Simulation summary

At the r²SCAN+rVV10 level, C₆H₉ClN₄O₅ [#2] shows a minimum hydrogen–oxygen bond distance d_min of 0.97 Å, a minimum hydrogen–nitrogen bond distance d_min of 1.01 Å, a minimum carbon–hydrogen bond distance d_min of 1.08 Å, a minimum carbon–nitrogen bond distance d_min of 1.33 Å, a NN C–C separation of 1.39 Å and a minimum oxygen–chlorine bond distance d_min of 1.44 Å.

According to r²SCAN+rVV10, AuCs₃Po [#176] has a NN Au–Au separation of 2.72 Å, a minimum cesium–gold bond distance d_min of 3.42 Å and a minimum cesium–polonium bond distance d_min of 3.90 Å.